A C atom (in C5H9N2, which has no bond to the surface; bonded to 3 H and N; one of 2 alike) of reacted 1,3-dimethylimidazol-2-ylidene (turned into C5H9N2 (with H from the slab, with no bond to the surface)) on 4H-SiC(0001) surface functionalized with one OH at each top-layer Si site (coverage 1.02 per nm²) was studied in PBEsol ΔSCF on r²SCAN+rVV10 geometries (remark: not checked against measurements; an idealized termination; other products may be lower), where its core-level C 1s binding-energy shift (relative to C bonded to 3 H and N in gaseous IMe) equals 0.47 eV.